orthorhombic Pt₂GeSi (space group Pmma, orthorhombic) | vdW-DF-C09 (remark: doubtful: it includes the strain energy of another functional's geometry) | heat of formation -0.46 eV per atom
CoIr3 (space group Pm-3m) | r²SCAN | density of states within about 0.4 eV of the Fermi energy 1.300 states/eV per atom
FeGa (space group Pm-3m), (110) surface, 10.2 Å film | LDA (remark: doubtful: it includes the strain energy of another functional's geometry) | surface energy σ 2.13 J m-2
tetragonal SrCaTi₂O₆ (space group I4̄2m, tetragonal), (100) slab, 5.4 Å thin film | PBEsol | surface energy σ 0.92 J m-2
Ni3Sn4 (space group C2/m), (001) surface, 5.0 Å film | PBEsol | vacuum work function 4.42 eV
hcp Cu (space group P6₃/mmc, hexagonal), (0001) slab, 12.6 Å thin film | vdW-DF-cx | density of states within about 0.2 eV of the Fermi energy 0.348 states/eV per atom
monoclinic In₂GaP₂As (space group Cm, monoclinic) | PET-OMAD-S (machine-learned potential) | V/N 24.4 Å³/atom
zinc-blende GaN (space group F4̄3m, cubic), (110) slab, 9.6 Å thin film | PBE+D3(BJ) | electron affinity χ 4.26 eV [experiment: GaN (P63mc): electron affinity = 4.1 eV]
tetragonal K₂SbNbO₆ (space group P4/mmm, tetragonal), hafnium replacing niobium, sublattice concentration 1/4 | PBEsol | cell parameter a 4.010 Å | lattice parameter c 7.971 Å | mean dopant-site bond length (CN = 6) 2.062 Å | volumetric strain based on volume per atom 1.530 %
rhombohedral CdZn₄S₅ (space group R3m, rhombohedral) | Stillinger-Weber (force field) | lowest optical phonon frequency at Γ (imaginary shown as negative) 46.89 cm-1
orthorhombic Pb₄Hf₂Sb₂O₁₃ (space group Imm2, orthorhombic) | PBEsol | heat of formation -2.08 eV per atom
2H-SiC (space group P63mc) | HSE06@PBE | calculated direct band gap 5.127 eV [experiment: SiC (3C, F-43m): smallest direct gap = 6.0 eV (298 K)]